{"compound": "NaBa2Al2H11", "space_group": "I4/mmm, #139", "method": "r²SCAN", "volume [Å³/atom]": 13.9}